Calculated properties

When In3AlGaP5 (C2221) is calculated with DFT (LDA), the conduction-band effective mass is 0.08 m0.
When a (010)-oriented surface of orthorhombic RaMg2S3 (Immm) (5.2 Å thick film) is calculated with DFT-r2SCAN, the theoretical minimum direct band gap is 3.459 eV.
We ran SOGGA on a (110)-oriented surface of tetragonal YAlSi (I4_1md) (5.7 Å thick film) and found that its work function Φ is 3.8 eV.
We ran DFT (LDA) on monoclinic Hf3Ta3W2C8 (P2/m) and found that its electronic DOS in a window of about ±0.4 eV centered on the Fermi energy is 0.305 states/eV per atom.
We ran DFT-PBEsol on a (110)-oriented surface of tetragonal HfPdCu (I4mm) (7.1 Å thick film) and found that its electronic DOS in a window of about ±0.2 eV centered on the Fermi energy is 0.660 states/eV per atom.
When Cl substituting for Se in MoCu3Se4 (P-43m) (1 in 16) is calculated with HSEsol, the electronic DOS in a window of about ±0.4 eV centered on the Fermi energy is 0.537 states/eV per atom.
We ran EAM (force field) on the (100) surface of Mg4PdAl (I422) (16.8 Å film) and found that its specific surface energy is 0.6 J m-2.
We ran DFT-HSE06 on a W(In) center in hexagonal YInO3 (P6_3cm) (1 of 6 replaced) and found that its lattice constant a is 6.270 Å, its unit-cell parameter c is 12.21 Å, its average nearest-neighbor distance at the 5-coordinate dopant site is 1.951 Å and its ΔV_atom/V_atom is -0.913 %.